DFT results

Compound & System & Method & Remark & log10 of the backward rate constant (s⁻¹) at 400 °C & log10 of the reaction probability per impingement at T = 400 °C \\
\hline
clean W(110) surface & reaction MoCl5 → MoCl4* + Cl* at a full inhibitor layer of octylphosphonic acid (bound by OctPO3H2 → PC8H18O3* + ½ H2; 5.4 per nm²), 1.48 nm² supercell, gas pressure 10 Pa & transition-state theory on optB88-vdW//r2SCAN+rVV10 & not checked against measurements; an inhibitor lifts off the surface, over an unknown barrier; each molecule is taken to wait as the bound ion; from a constrained structure, not a true saddle; includes a rearrangement of the surface; the inhibitors move aside, over an unknown barrier; the top may be a constrained point on the way into the layer; with estimated vibrations & -3.7 & -11.6 \\